First-principles data

r²SCAN gives tetragonal C1 Ge9 (space group I-4, No. 82) an average volume per atom of 20.2 Å³/atom.

r²SCAN gives tetragonal Cu1 Fe1 Ta2 (space group P4/mmm, No. 123) (lattice parameters set to Hf2FeCu values) (remark: doubtful) a Fermi velocity averaged over the Fermi surface of 2.333 10⁵ m/s.